Calculated properties

ZnHg₂Cd₃Te₆ (Cm, #8) was studied in GGA-PBEsol (remark: doubtful: the gap is so narrow that the bands may be inverted), where its electron effective mass equals 0.02 m_e.

Within GLLB-SC, V2MoO8 (Cmm2) is found to have an electron effective mass of 1.13 m_e.